{"formula": "Ho9Ti6TaO28", "sg": "R-3m, #166", "xc": "r2SCAN", "high-frequency relative permittivity": 5.06, "frequency of the lowest-lying optic mode at the zone centre [1/cm]": -76, "maximum phonon frequency ω_max at Γ (with NAC) [1/cm]": 836}
{"formula": "RbInTe2", "sg": "I4/mcm", "xc": "r²SCAN+rVV10", "cell volume per atom [Å^3/atom]": 35.9}
{"formula": "CdF2·2H2O", "sg": "C2/m, #12", "xc": "r²SCAN+D4", "magnetic moment [μ_B/atom]": 0.00}
{"formula": "CsCl-type ScRu", "xc": "linear response in PBEsol", "electron-phonon coupling parameter λel-ph": 0.41}
{"formula": "Be2ZrF8", "sg": "P-42m", "xc": "r2SCAN", "cell volume per atom [Å^3/atom]": 12.0}
{"formula": "CsAlTe2", "sg": "C2/c, #15", "xc": "HSE06", "calculated direct gap Eg^dir [eV]": 3.08}
{"formula": "ScHfN2", "sg": "P4/mmm, #123", "xc": "r2SCAN", "minimum plasma energy over polarizations [eV]": 6.71, "total solar absorptance of a smooth, flat surface [%]": 24, "−ε1/ε2 at 633 nm": 6.35, "optical reflectivity at a wavelength of 633 nm [%]": 90, "reflectance difference between polarizations at 633 nm [points]": 6, "intermediate principal plasma energy normalized to the largest": 1}
{"formula": "LiMoBeB2", "sg": "I-4m2, #119", "xc": "r2SCAN", "ρ [g/cm³]": 5.11, "energy relative to competing phases [meV/atom]": 227, "energy of cohesion [eV atom⁻¹]": 4.78, "density of states at the Fermi level [per eV per atom]": 0.31}
{"formula": "Ti3MoC4", "sg": "Pmmm, #47", "xc": "PBE", "magnetic moment [μ_B/atom]": 0.00}
{"formula": "ordered K0.5Na0.5N3", "sg": "I422, #97", "xc": "r²SCAN, of the electrons alone, at long wavelengths", "index of refraction (n)": 1.604, "linear birefringence": 0.253}
{"formula": "Th2Sb3Se", "sg": "P4mm, #99", "xc": "phonons alone in PBEsol, at 300 K", "electron mean free path λ (300 K) [nm]": 13.4}
{"formula": "wurtz-stannite Li2CdSiS4", "xc": "r2SCAN", "magnetic moment [μ_B/atom]": 0.00}